First-principles data

Within r2SCAN+D3(BJ), a neutral S vacancy (site 6 of 7) in Nb2Mo2S7Se [P3m1] (36-atom cell) is found to have a density of states within about 0.4 eV of the Fermi energy of 0.426 states/eV per atom.

Ag substituting for Pt in CoPt4 [C2/m] (1 in 24) was studied in GGA-PBEsol, where its density of states within about 0.4 eV of the Fermi energy equals 1.280 states/eV per atom, its spin polarization P close to the Fermi level equals -27.94 %, its net spin magnetic moment per cell equals 17.25 Bohr magnetons and its maximum spin magnetic moment on a single atom equals 2.008 Bohr magnetons.

ordered Si4Sn2.5Ge0.5C [I-42m, no. 121] was studied in HSE, where its density of states within about 0.4 eV of the Fermi energy equals 0.148 states/eV per atom.

Within rVV10, ordered Hf2Ta0.5Nb0.5Se3Te3 [P1, no. 1] is found to have a density of states within about 0.4 eV of the Fermi energy of 0.445 states/eV per atom and an energy relative to the composition-weighted average of Hf2TaSe3Te3 and Hf2NbSe3Te3 in their Cm forms of -0.816 meV atom⁻¹.

Within r2SCAN+D3(BJ)-ATM+SOC, intermetallic CaPtSn [P31m, no. 157] is found to have a density of states within about 0.4 eV of the Fermi energy of 0.434 states/eV per atom.

The neutral germanium self-interstitial in strontium magnesium zinc germanide (SrMgZn2Ge2) [P-3m1, no. 164] (simulation box of 24 atoms) was studied in HISS, where its density of states within about 0.4 eV of the Fermi energy equals 0.203 states/eV per atom.

ZrTiTe3 [P21/m] was studied in SOGGA, where its density of states within about 0.4 eV of the Fermi energy equals 0.670 states/eV per atom.

intermetallic Ba2Au [I4/mmm, no. 139] was studied in GGA-PBEsol, where its density of states within about 0.4 eV of the Fermi energy equals 0.882 states/eV per atom.

A hafnium dopant on a titanium site in titanium zinc nitride (Ti3Zn3N) [Fd-3m, no. 227] (sublattice concentration 1/12) was studied in vdW-DF-cx, where its density of states within about 0.4 eV of the Fermi energy equals 0.716 states/eV per atom.

Within r²SCAN, strontium ruthenium cobalt oxide (Sr2RuCoO6) [C2/m, no. 12] is found to have a density of states within about 0.4 eV of the Fermi energy of 0.395 states/eV per atom, a spin polarization P close to the Fermi level of 7.24 % and a maximum spin magnetic moment on a single atom of 3.009 Bohr magnetons.

Within HSEsol, Zr6SiSb2 [P31m, no. 157] (remark: doubtful: the average over energy may be far from the value at the Fermi level itself, and can even change the other way) is found to have a density of states within about 0.4 eV of the Fermi energy of 0.396 states/eV per atom.

NbMo2C3 [P-62c] was studied in r²SCAN, where its density of states within about 0.4 eV of the Fermi energy equals 0.443 states/eV per atom, its Voigt–Reuss–Hill shear modulus equals 196.4 GPa, its VRH Young's modulus equals 492.2 GPa, its energy relative to the composition-weighted average of MoC and NbC in their P-6m2 forms equals 6.242 meV atom⁻¹, its Hill-averaged Poisson ratio equals 0.253 and its longitudinal sound speed in the polycrystalline material equals 8.474 km s⁻¹.

CaRh3Ga2 [P6/mmm] was studied in GGA-PBEsol, where its density of states within about 0.4 eV of the Fermi energy equals 0.598 states/eV per atom.

Zr3Ti3FeSe2 [P31m] was studied in r2SCAN+rVV10, where its density of states within about 0.4 eV of the Fermi energy equals 0.703 states/eV per atom.

An iridium dopant on a ruthenium site in intermetallic W2RuNi [P4/mmm, no. 123] (sublattice concentration 1/8) was studied in r²SCAN, where its density of states within about 0.4 eV of the Fermi energy equals 0.544 states/eV per atom.

A neutral iridium-on-aluminum antisite in intermetallic TaIrAl [P-62m, no. 189] (simulation box of 27 atoms) was studied in HSE, where its density of states within about 0.4 eV of the Fermi energy equals 0.279 states/eV per atom.